Task: estimate the DD-PBE0 result for a neutral Tl-on-Na antisite in Fr2NaTlCl6 (space group Fm-3m) (40-atom cell).
Answer: theoretical gap between filled and empty levels 3.577 eV

Task: estimate the DFT (PBEsol) result for TaNb7As3P5 (space group C2).
Answer: theoretical gap between filled and empty levels 0.000 eV

Q: What does r2SCAN-L give for Ca substituting for Nb (Ca<sub>Nb</sub>) in hexagonal LiNbO<sub>2</sub> (lithium niobium oxide) (space group P6<sub>3</sub>/mmc, No. 194) (1 in every 8 substituted) (remark: doubtful: the moment doesn't fit the electron count, so bands are partly filled on this k-mesh)?
A: The theoretical gap between filled and empty levels is 0.000 eV.

Task: estimate the DFT (PBEsol) result for ZnGa2GeO6 (space group P-3m1).
Answer: theoretical gap between filled and empty levels 0.000 eV

Q: What does DSH give for Ga substituting for Zr (Ga<sub>Zr</sub>) in monoclinic ZrS<sub>3</sub> (zirconium sulfide) (space group P2<sub>1</sub>/m, No. 11) (1 in every 8 substituted)?
A: The theoretical gap between filled and empty levels is 1.098 eV, the net spin moment of the cell is 1 μB and the largest spin moment on one atom is 0.154 μB.

Task: estimate the DFT (PBEsol) result for rhombohedral CoB<sub>2</sub>SnO<sub>6</sub> (space group R-3, No. 148).
Answer: theoretical gap between filled and empty levels 0.461 eV

Q: What does hybrid DFT (HSE06) give for Cd substituting for Ag (Cd<sub>Ag</sub>) in tetragonal BaAgTeF (space group P4/nmm, No. 129) (25% Cd doping)?
A: The theoretical gap between filled and empty levels is 0.000 eV.

Task: estimate the DFT (r2SCAN) result for a neutral vacant Si site (Va<sub>Si</sub>) (site 3 of 6) in rhombohedral GeSi<sub>6</sub> (space group R-3m, No. 166) (supercell of 42 atoms) (remark: doubtful: a label or description may not fit the structure that was computed).
Answer: theoretical gap between filled and empty levels 0.000 eV

Task: estimate the hybrid DFT (HSE06) result for C substituting for N (C<sub>N</sub>) (site 5 of 5) in orthorhombic ordered Sc<sub>0.625</sub>Al<sub>0.375</sub>N (space group Pmmm, No. 47) (12.5% C doping).
Answer: theoretical gap between filled and empty levels 0.000 eV

Q: What does rMS-RPBEl give for Na substituting for In (Na<sub>In</sub>) in wurtzite InN (space group P6<sub>3</sub>mc, No. 186) (1 in every 24 substituted) (remark: doubtful: the moment doesn't fit the electron count, so bands are partly filled on this k-mesh)?
A: The theoretical gap between filled and empty levels is 0.000 eV.

Task: estimate the BEEF-vdW result for InGa3Al3Sb7 (space group R3m).
Answer: theoretical gap between filled and empty levels 0.048 eV

Q: What does hybrid DFT (HSE06) give for Br substituting for C in 3C-SiC (space group F-43m) (6.25% Br) (remark: doubtful: the moment doesn't fit the electron count, so bands are partly filled on this k-mesh)?
A: The theoretical gap between filled and empty levels is 0.000 eV, the net spin moment of the cell is 0.750 μB and the largest spin moment on one atom is 0.018 μB.

Q: What does DFT (r2SCAN) give for Ca3As2P (space group P-62m)?
A: The theoretical gap between filled and empty levels is 0.168 eV.

Q: What does vdW-DF3-opt2 give for a neutral vacant Sb site (Va<sub>Sb</sub>) (site 1 of 3) in trigonal ordered InP<sub>0.5</sub>Sb<sub>0.5</sub> (space group P3m1, No. 156) (supercell of 36 atoms)?
A: The theoretical gap between filled and empty levels is 0.000 eV.

Q: What does r2SCAN0 give for Bi substituting for S (Bi<sub>S</sub>) (site 2 of 3) in hexagonal La<sub>3</sub>CuSiS<sub>7</sub> (space group P6<sub>3</sub>, No. 173) (1 in every 14 substituted)?
A: The theoretical gap between filled and empty levels is 1.218 eV, the net spin moment of the cell is 1 μB and the largest spin moment on one atom is 0.252 μB.

Q: What does vdW-DF2 give for S substituting for As (S<sub>As</sub>) (next to 2 B) in orthorhombic In<sub>2</sub>GaBAs<sub>4</sub> (space group Pmm2, No. 25) (1 in every 16 substituted) (remark: doubtful: the moment doesn't fit the electron count, so bands are partly filled on this k-mesh)?
A: The theoretical gap between filled and empty levels is 0.000 eV.